Calculated properties

PBEsol at r²SCAN's lattice predicts that the Si_Ga–Mg_Ga center in zinc blende gallium phosphide (defect charge 0, Cs point symmetry) has an average Si–P bond length (4 bonds of the defect Si, 64-site supercell, single k-point) of 2.284 angstrom.